We ran DFT (PBEsol) on NiSi (MnP prototype), (011) twin boundary, H interstitial (1 solute atom per 0.66 nm²) (remark: not checked against measurements) and found that its Δ(2γ_int) per solute atom in the Rice-Wang model, solute at its most stable site on either fracture surface (negative = embrittling) is -1.42 eV.
When the reaction Ga(acac)* + 2 F* → Ga vacancy + GaF2(acac)(g) at a top Ga atom (originally bonded to 5 F) on fivefold site on the (01-12) surface of GaF3 (2.01 nm² supercell) is calculated with ωB97M-V//r2SCAN+rVV10 (remark: not checked against measurements), the desorption energy (E_des) of the etch product is 4.76 eV.
We ran LAK on r2SCAN geometries on an O atom (bonded to 3 In and 1 Zn; 3.60 Å from the defect) at interstitial H (charge +1; as a hydroxyl; nearest metals Zn at 2.6 Å, In at 2.7 Å, Zn at 2.8 Å, In at 2.9 Å and In at 3.2 Å) in amorphous ternary oxide containing indium and zinc in a mole ratio of 5 to 1 (remark: such values missed their lab check; a learned potential made the glass) and found that its ¹⁷O quadrupole coupling C_Q (eQV_zz/h) is 3.19 MHz.
When the (10-10) face of ruthenium with one nitrogen atom incorporated substitutionally in its first atomic layer (off-site relaxation of N) is calculated with rev-vdW-DF2 (remark: this method missed its lab check on pure metals; metastable, as the impurity lies lower away from the site), the reaction energy of N-for-Ru substitution by NH3 gas, with 3/2 H2(g) and solid Ru as by-products is 1.51 eV and the impurity segregation energy, E(this site) − E(same site type 4.6 Å deep) is -2.54 eV.
When the gas-phase reaction MoOF4 + Si(OCH3)(OSiH3)3 → MoO(OSi(OSiH3)3)F3 + CH3F (second reactant: a molecular model of a methoxy group; surface modeled: silica) is calculated with transition-state theory with Eckart tunneling on PW6B95-D3(BJ)//ωB97X-D3(BJ) (remark: not checked against measurements), the log10 of the high-pressure-limit rate constant (cm³ molecule⁻¹ s⁻¹) at 100 °C is -42.1, the log10 of the high-pressure-limit rate constant (cm³ molecule⁻¹ s⁻¹) at 200 °C is -36.5, the log10 of the high-pressure-limit rate constant (cm³ molecule⁻¹ s⁻¹) at 300 °C is -32.8 and the log10 of the high-pressure-limit rate constant (cm³ molecule⁻¹ s⁻¹) at 400 °C is -30.2.
We ran HSE06//r2SCAN+rVV10 on the removal of one surface atom as AlBr3(g) on initially bare AlN(10-10), after replacing 4.3 N per nm² by 3 Br each (0.93 nm² cell) (remark: not checked against measurements; a rebuilt layer, which a real surface needn't reach; an upper bound) and found that its energy cost of removal at the easiest site found, with any ligands abstracted from the surface is 0.08 eV.
We ran r2SCAN+rVV10 on Sb_In point defect in suspended monolayer InSe (remark: such values missed their lab check) and found that its transition level ε(0/-1) measured from the VBM is 2.10 eV, its transition level ε(0/-1) measured down from the CBM is -0.03 eV, its (0/-1) charge transition level relative to the vacuum level is -4.17 eV, its transition level ε(-1/-2) measured from the VBM is 2.72 eV, its transition level ε(-1/-2) measured down from the CBM is -0.65 eV and its (-1/-2) charge transition level relative to the vacuum level is -3.55 eV.
When a N adatom on Cu(111) is calculated with RPBE (remark: the same calculation in r2SCAN+rVV10 missed its lab check on barriers), the ΔE_hop, easy direction is 0.280 eV.